- Ni substituting for Ru at the Σ5 (310)[001] symmetric tilt grain boundary in CsCl-type RuAl, 1.18 solute atoms per nm²: r²SCAN (remark: the solute's site lies off the boundary plane) nearest-neighbor Ni-Al distance (shortest) 2.55 Å, nearest-neighbor Ni-Ru distance (shortest) 2.94 Å, q_Bader(Ni solute) -0.99 e, expansion normal to the boundary relative to the clean boundary 0.00 Å
- NiAl [Pm-3m], in compression along [111], other stresses relaxed: r²SCAN (remark: past the first instability in r2SCAN) shortest interatomic distance d(Ni–Al) at the highest stress for pairs that were neighbours before straining 1.73 Å, length of the longest original Ni–Al bond at the stress maximum 2.58 Å, shortest interatomic distance d(Ni–Ni) at the highest stress for pairs that were neighbours before straining 2.76 Å, longest Ni–Ni bond length at peak stress (bonds as defined in the unstrained crystal) 2.76 Å, shortest interatomic distance d(Al–Al) at the highest stress for pairs that were neighbours before straining 2.76 Å, longest Al–Al bond length at peak stress (bonds as defined in the unstrained crystal) 2.76 Å